DFT results

Task: estimate the Boltzmann equation in r²SCAN+U result for Ca2VO3 in P-3m1.
Answer: wave-like tunneling fraction of the lattice thermal conductivity at 300 K from the Boltzmann transport equation with r2SCAN+U 1.00 % and average phonon linewidth-to-frequency ratio at 300 K from the Boltzmann transport equation with r2SCAN+U 0.80 %

Q: What does Boltzmann equation in r²SCAN+U give for NiMnF6 in R-3?
A: The wave-like tunneling fraction of the lattice thermal conductivity at 300 K from the Boltzmann transport equation with r2SCAN+U is 2.97 % and the average phonon linewidth-to-frequency ratio at 300 K from the Boltzmann transport equation with r2SCAN+U is 1.86 %.